Task: estimate the PET-OMat-S (machine-learned potential) result for FePdPt2 [P4/mmm, No. 123] (-0.75% uniaxial strain along [110]).
Answer: volume per atom 14.8 Å³ per atom

Task: estimate the PBEsol result for AlIn3SnO8 [Cm, No. 8] (remark: doubtful).
Answer: hole conductivity effective mass (directional harmonic mean) 2.087 mₑ

Q: What does PET-OMAD-S (machine-learned potential) give for Al6P5As [P-4m2, No. 115]?
A: The polycrystalline shear modulus in the Voigt-Reuss-Hill approximation is 41.43 GPa, the Young's modulus E in the Hill approximation is 106.0 GPa, the C11 is 143.9 GPa, the C12 is 35.18 GPa, the C13 is 61.39 GPa and the C33 is 117.1 GPa.

Task: estimate the DD-RSH-CAM result for H2Cd2O3 [P-3m1, No. 164].
Answer: calculated electronic band gap 3.57 eV

Task: estimate the PBEsol result for WPt3 [Pmmm, No. 47].
Answer: bulk resistivity at room temperature 8.8 μΩ cm

Q: What does optPBE-vdW give for Fr2K2OBr2 [I4/mmm]?
A: The volume per atom is 37.5 Å³ per atom.

Q: What does HISS give for Hf3Mn2In [Cmmm, No. 65]?
A: The calculated electronic band gap is 0.00 eV.

Q: What does PBEsol give for ZrNi3B [Pm-3m, No. 221] (remark: without LO-TO splitting)?
A: The highest Γ-point phonon frequency is 643 cm⁻¹.

Q: What does r2SCAN+rVV10 give for Ti4NiAg [Cmmm, No. 65]?
A: The formation energy per atom is -0.10 eV per atom.

Task: estimate the AM05 result for LiNbO3-type zinc metatitanate.
Answer: calculated smallest direct gap 2.922 eV
Experimentally, ZnTiO3 (R-3) has a band gap of 3.1 eV.

Task: estimate the HSE06 result for HgZn3S2Se2 [Pm] (+3% uniaxial strain along [100]) (remark: without LO-TO splitting).
Answer: highest Γ-point phonon frequency 309 cm⁻¹

Q: What does BEEF-vdW give for RbSrMgIn [F-43m]?
A: The formation energy per atom is 0.06 eV per atom.

Task: estimate the PBE0 result for β-selenious anhydride [Pmc21, No. 26] (+0.8% biaxial strain in the (001) plane).
Answer: calculated smallest direct gap 6.054 eV

Task: estimate the r²SCAN result for Cu2HgSnSTe3 [Cm, No. 8] (at 3 GPa) (remark: without LO-TO splitting).
Answer: highest Γ-point phonon frequency 312 cm⁻¹

Q: What does HSE06 give for Ti2IrSi2 [Immm, No. 71]?
A: The volume per atom is 14.6 Å³ per atom.

Task: estimate the HSE06 result for Pt3Au6ZnHg2 [Cmm2, No. 35] (-2% biaxial strain in the (100) plane) (remark: doubtful).
Answer: ΔE vs. the undeformed cell 5.485 meV per atom

Q: What does TM give for CaGaAlS4 [Cmcm, No. 63] (remark: doubtful: the cell isn't fully relaxed)?
A: The formation energy per atom is -1.29 eV per atom.

Task: estimate the vdW-DF result for ordered Sn0.25Ge0.75Te2 [P-4, No. 81].
Answer: calculated electronic band gap 0.00 eV

Q: What does DD-PBE0 give for zinc blende gallium mononitride?
A: The calculated electronic band gap is 3.01 eV.
As measured, it has a band gap of 3.3 eV (zincblende, extrapolated to 0 K).

Task: estimate the PBEsol result for ordered RbMg0.5Cd0.5F3 [Fm-3m, No. 225].
Answer: polycrystalline shear modulus in the Voigt-Reuss-Hill approximation 33.64 GPa, Young's modulus E in the Hill approximation 86.65 GPa, C11 125.5 GPa, C12 39.39 GPa and C44 28.51 GPa

Task: estimate the HISS result for BaNi2Pb2O7 [I4/mmm, No. 139] (on the lattice of BaNi2Sn2O7) (remark: doubtful).
Answer: calculated electronic band gap 1.85 eV

Q: What does vdW-DF-C09 give for RuIr2Zn6Pd3 [Cmmm, No. 65] (remark: doubtful: it includes the strain energy of another functional's geometry)?
A: The formation energy per atom is -0.34 eV per atom.

Q: What does PET-OMat-S (machine-learned potential) give for MgY2Ag [Fm-3m, No. 225]?
A: The bulk modulus is 50 GPa.

Task: estimate the BEEF-vdW result for Ti3Zn2Ga [P-3m1].
Answer: formation energy per atom -0.25 eV per atom